Simulation summary

formula & symmetry & method & remark & result \\
\hline
BaRh2Sb & R-3m & r2SCAN+rVV10 & - & color coordinate L* 73; CIELAB a* (+ red, − green) 4; CIE b* 1; CIELAB chroma C* 4 \\
CsTl2ZnF5 & I4/mcm & DFT-r2SCAN & - & EFG Vzz (Cs) -2.46 ×10²¹ V/m²; asymmetry parameter η of the Cs EFG tensor 0.00; abs(CQ) for Cs 0.204 MHz; highest nuclear quadrupole resonance frequency of cesium 0.044 MHz; EFG Vzz (Tl) -8.12 ×10²¹ V/m²; asymmetry parameter η of the Tl EFG tensor 0.55 \\
C16H8F4N2S2 & P21/c & DFT-HSE06 & - & theoretical energy band gap 3.8 eV \\
Y2Zn15Al2 & R-3m & DFT-r2SCAN & - & Y-4d N(EF) per eV per Y atom 0.48; Zn-3d N(EF) per eV per Zn atom 0.005; Al-3p N(EF) per eV per Al atom 0.16 \\
LiBiSeS & R3m & DFT-r2SCAN & - & in-plane (ab) hole effective mass 1.3 m_e; m*h,∥c 0.62 m_e \\
Ca6Al7O16 & I-43d & DFT-HSE06 & - & theoretical energy band gap 0.0 eV \\
Hf2CuBi3 & P-4m2 & DFT-r2SCAN & - & bulk modulus B 88 GPa \\
Sc3Zn2In4 & C2/m & DFT-r2SCAN & - & 400–700 nm absorption cross section per volume of a sphere in water in the small-particle limit 13 μm²/μm³; 700–1350 nm absorption cross section per volume of a sphere in water in the small-particle limit 5.5 μm²/μm³ \\
SrCaBiI & R-3m & r2SCAN+rVV10 shifted to the HSE06 gap & - & theoretical blueshift of the absorption onset from the bandgap 0.10 eV; absorption threshold for vertical transitions at α = 10 μm⁻¹ 2.70 eV; direct absorption coefficient at 589 nm 0.00 per μm; η_max of an ideal 0.5 μm thick solar cell (direct transitions only) 11.0 % \\
Ni2FeSnO6 & R3 & r2SCAN+U & - & density of states at the Fermi level 0.19 per eV per atom \\
KMgInAs2 & C2/m & r2SCAN+rVV10 & - & abs(CQ) for Mg 4.11 MHz; highest nuclear quadrupole resonance frequency of magnesium 1.16 MHz; EFG Vzz (In) 11.8 ×10²¹ V/m²; asymmetry parameter η of the In EFG tensor 0.48; abs(CQ) for In 219 MHz; highest nuclear quadrupole resonance frequency of indium 35.9 MHz \\
Ni9Sn2Te & P4/mmm & DFT-r2SCAN & - & EFG Vzz (Sn) -0.52 ×10²¹ V/m²; asymmetry parameter η of the Sn EFG tensor 0.00; EFG Vzz (Te) 4.51 ×10²¹ V/m²; asymmetry parameter η of the Te EFG tensor 0.00 \\
Rb3CrPu2Te6 & C2/m & r2SCAN+rVV10 & - & average QTAIM charge of Rb 0.77 e; average QTAIM charge of Cr 1.10 e; average QTAIM charge of Pu 1.60 e; average QTAIM charge of Te -1.10 e \\
Ca4InAl & C2/c & DFT-r2SCAN & - & reflectance at 450 nm 53 %; reflectance at 550 nm 66 %; reflectance at 633 nm 68 %; reflectance at 650 nm 68 % \\
indium monofluoride & Pnma & DFT-HSE06 & - & theoretical energy band gap 0.0 eV \\
YNi3Zn2 & Cmmm & DFT-r2SCAN & - & average QTAIM atomic volume of Y 15.0 Å^3; average QTAIM atomic volume of Ni 14.2 Å^3; average QTAIM atomic volume of Zn 14.2 Å^3 \\
La7Ru2Ge2 & Imm2 & DFT-r2SCAN & - & 400–700 nm absorption cross section per volume of a sphere in water in the small-particle limit 13 μm²/μm³; 700–1350 nm absorption cross section per volume of a sphere in water in the small-particle limit 4.0 μm²/μm³ \\
Sr3FeTiO7 & I4mm & r2SCAN+U & - & density of states at the Fermi level 0.058 per eV per atom \\
Sc2Co5SnB2 & P4/mbm & DFT-r2SCAN & metallic, and in good metals electrons carry most of the heat & bulk modulus divided by modulus of rigidity 1.65; longitudinal wave velocity 6.59 km/s; transverse acoustic velocity 3.81 km/s; Debye sound velocity vD 4.23 km/s; ΘD 554 K; theoretical minimum κL 1.5 W/(m K) \\
LiVO2F2 & P21/c & r2SCAN shifted to the HSE06 gap & - & index of refraction at 589 nm along a principal axis tilted 24° from a 1.99; real part of the refractive index for E ∥ b at 589 nm 2.15; refractive index (589 nm, 38° from c) 2.24 \\
Sr2Ru2As2N & C2/m & DFT-r2SCAN & - & C46 4.2 GPa \\
CsBr3 & Pnma & r2SCAN+rVV10 & - & effective mass of electrons 9.60 m_e \\
CaCuSi & P-6m2 & DFT-r2SCAN & - & real permittivity ε′ at 633 nm -7.4; imaginary permittivity ε″ at 633 nm 15 \\
KTaSiS5 & P-1 & DFT-r2SCAN & - & effective mass of electrons 0.43 m_e \\